Simulation summary

According to non-SCC DFTB (tight binding), stishovite (silicon dioxide) has an energy relative to the P6222 structure of 160.7 meV/atom.